First-principles data

At the DFT-PBEsol level, O incorporated on the F sublattice in cubic KFeF3 (Pm-3m, No. 221) (16.7% O) shows a density of states within about 0.4 eV of the Fermi level of 0.510 states/eV per atom, a spin polarisation near the Fermi level of -76.97 % and a net spin moment of the cell of 8.785 μB.

At the MACE-MPA-0 (machine-learned potential) level, the trigonal InGaTe(11-20) surface (P3m1, No. 156) (6.2 Å film) shows a surface energy of 0.24 J/m2.